Formula; Symmetry; Theory; Result
hexagonal Au2Ba; P6/mmm; PBE+D3; "average DOS within approximately ±0.2 eV of the Fermi level 0.307 states/eV per atom; avg. Fermi velocity vF 7.071 10⁵ m/s"
Li4H3Cl; Pm-3m; PBE; "mean high-frequency relative permittivity 3.594; direction-averaged n(0) 1.896; refractive index difference ne − no 0.000"